| Formula | Space group | Method | Remark | Mixing enthalpy with respect to Pm-3m Fe<sub>3</sub>Ga and Pm-3m Fe<sub>3</sub>Al [meV atom⁻¹] |
|---|---|---|---|---|
| intermetallic Fe<sub>9</sub>Al<sub>2</sub>Ga | P-3m1, trigonal | mBEEF | doubtful: it includes the strain energy of another functional's geometry | 1.422 |